* CoSi2 in Fm-3m, one added atom of boron, having taken the site of one Co, which it pushed off: DFT (r2SCAN) (remark: probably only metastable against splitting into two defects) B offset from the closest perfect-lattice Co site 0.00 Å